DFT results

Formula, System, Functional, Remark, Shortest Ti-N bond distance [angstrom], Longest Ti–N bond [angstrom], Bond length between surface Ti and adsorbate Co [angstrom], Bond length between surface Ti and adsorbate C [angstrom]
TiN(100) (clean surface), "surface Ti atom (bonded to 5 N, and to Co and C of the adsorbate; 0.3 Å above the adsorbate-free surface's top heavy atom) beside the adsorbed product of the step CoCp(CO)2 → Co(C5H5)(CO)* + CO*, adsorbed at a surface density of 0.86 × 10¹⁴ per cm²", r²SCAN+rVV10, the product may have lower forms, 2.12, 2.39, 2.37, 2.52